Computed values

La5BiSe4 (Immm) was studied in r2SCAN+rVV10, where its band centre from the Fermi level (filled shells, Bi 6p) equals -2.47 eV, its electrons per atom (filled shells, Se 4p) equals 4.5 and its band centre from the Fermi level (filled shells, Se 4p) equals -4.40 eV.
Within r2SCAN+rVV10, Ta2PdSe2S4 (C2/m, monoclinic) is found to have a band centre from the Fermi level (filled shells, S 3p) of -3.70 eV.
Np3As4 (I-43d) was studied in r2SCAN, where its band centre from the Fermi level (filled shells, As 4p) equals -2.29 eV.
Within r2SCAN, Sc4ZnC2Bi (P-6m2, hexagonal) is found to have a band centre from the Fermi level (filled shells, Bi 6s) of -11.49 eV, an electrons per atom (filled shells, Bi 6p) of 3.6 and a band centre from the Fermi level (filled shells, Bi 6p) of -3.28 eV.
LaScSe2 (R-3m, rhombohedral) was studied in r2SCAN, where its band centre from the Fermi level (filled shells, Se 4p) equals -4.79 eV.
Rb3CaCe3Se8 (R-3m, rhombohedral) was studied in r2SCAN+rVV10, where its band centre from the Fermi level (filled shells, Se 4p) equals -1.96 eV.
Within r2SCAN+rVV10, Tl2PuGeTe4 (P2/m, monoclinic) is found to have a band centre from the Fermi level (filled shells, Te 5p) of -2.07 eV.
Within r2SCAN, SmAuAs2 (Cmce, orthorhombic) is found to have a band centre from the Fermi level (filled shells, As 4p) of -3.03 eV.
Within r2SCAN+rVV10, ThAs (Fm-3m, cubic) is found to have a band centre from the Fermi level (filled shells, As 4p) of -3.22 eV.
Within r2SCAN+rVV10, AgBiGeTe3 (P21/m) is found to have a band centre from the Fermi level (filled shells, Te 5p) of -2.72 eV.
Y4InSnC2 (P-6m2, hexagonal) was studied in r2SCAN, where its band centre from the Fermi level (filled shells, Sn 5s) equals -6.88 eV, its electrons per atom (filled shells, Sn 5p) equals 2.8, its band centre from the Fermi level (filled shells, Sn 5p) equals -1.77 eV, its electrons per atom (filled shells, C 2p) equals 3.4 and its band centre from the Fermi level (filled shells, C 2p) equals -1.57 eV.
Sn4Sb3Se (Cmmm, orthorhombic) was studied in r2SCAN+rVV10, where its band centre from the Fermi level (filled shells, Sb 5p) equals -3.04 eV, its electrons per atom (filled shells, Se 4p) equals 4.4 and its band centre from the Fermi level (filled shells, Se 4p) equals -3.26 eV.